DFT (LDA) predicts that AgHg2InTe3Se (space group Cm, no. 8) (remark: doubtful: it includes the strain energy of another functional's geometry) has a mixing enthalpy with respect to I-42m AgHg2InSe4 and I-42m AgHg2InTe4 of 5.609 meV per atom.